Calculated properties

Crystal	Space group	Functional	Density of states within about 0.4 eV of the Fermi level [states/eV per atom]
Li3Ag2Cu	Amm2	r2SCAN+SOC	0.293